C15b Cu5Zr, relaxed using the r2SCAN functional; PBEsol + Boltzmann transport with a constant relaxation time (remark: the same calculation in r2SCAN missed its lab check on Hall coefficients for a constant mean free path; the mean Hall coefficient's sign depends on the scattering that is assumed); ordinary RH (295 K, B → 0) -0.342 ×10⁻¹⁰ m³/C
GaInO4Zn in #10, nearest-neighbor N_O–N_O pair, cation-ordered phase, lowest-total-energy configuration at each defect charge; DFT-HSE06 (remark: the supercell may bias an open shell's anisotropy; not checked against measurements); dE_f/dε_∥ ((001) biaxial strain, tension positive, charge state -1, EF = E_VBM) -66 meV/%; ∂E_form/∂ε for [100] uniaxial loading with free lateral relaxation, tensile strain positive, charge -1, Fermi energy at the VBM -10 meV/%
Ge–La pair (neutral atoms, isolated), lowest-lying state found, measured from the free-atom dissociation limit; scalar-relativistic CCSD(T) (remark: not checked against measurements); pair potential V(r) at r = 2 Å 1.123 eV; pair potential V(r) at r = 2.2 Å -1.274 eV; pair potential V(r) at r = 2.4 Å -2.151 eV
amorphous multicomponent oxide with In, Ga and Zn cations in a mole ratio of 5:1:6, Ga atom (bonded to 4 O; 3.29 Å from the defect) at an O vacancy holding one H (charge -1; as H on metal; the missing O was bonded to 4 In; nearest metals In at 1.7 Å, In at 2.2 Å, In at 2.3 Å, In at 2.6 Å and In at 3.7 Å); LAK on r2SCAN geometries (remark: such values missed their lab check; a learned potential made the glass; it may ionize in a larger cell; metals trap two of the electrons, and in HSE06 such forms are almost never as stable as charge +1); ⁷¹Ga quadrupole coupling constant (C_Q) 13.7 MHz
monoclinic Ga2O3, point defect Co_Ga, charge-state-specific ground-state geometry; DFT-HSE06 (remark: not checked against measurements); relaxation volume for q = -1, EF at the VBM 3.9 Å³; Ω_rel for q = -1 with EF at the conduction-band minimum -3.5 Å³
α-cristobalite SiO2(101) with 4.9 Si-CH3 per nm², F atom (bonded to Si of the surface) of reacted F2 (split into CH3F (with CH3 from the slab, with no bond to the surface) and F (on Si)), coverage 0.61 per nm²; r2SCAN+rVV10 (remark: other products may be lower); F–Si bond length to the surface 1.59 Å; height relative to the topmost heavy atom of the surface before adsorption -0.8 Å
solid molybdenum formation via MoOCl4(g) + 1/2 CH3CH(CH3)OH(g) → Mo(s) + 3/2 CO(g) + 4 HCl(g); RPBE//rev-vdW-DF2 (remark: this method missed its lab check, putting depositions too far uphill); reaction energy without zero-point or thermal corrections 3.46 eV; reaction Gibbs energy at 200 °C with all gaseous species at partial pressures of 1 bar 0.32 eV; reaction Gibbs energy at 300 °C with all gaseous species at partial pressures of 1 bar -0.24 eV; reaction Gibbs energy at 400 °C with all gaseous species at partial pressures of 1 bar -0.80 eV
hydrogenated silicon nitride glass (SiN:H, H atomic fraction 20%) represented by Si44N62H26, reaction Si-H + HBr → Si-Br + H2 of one molecule with one Si-H bond, one 1.48 Å bond selected for low TS energy, d(Si–H) = 1.48 Å and d(Si–N) = 1.72, 1.73, 1.75 Å at the attacked Si, leaving H bonded to 1 Si; PBE0-D3(BJ) on r2SCAN+rVV10 geometries (remark: not checked against measurements; the glass is a bond-switching model); reactant complex energy with respect to the isolated molecule and the empty glass -0.79 eV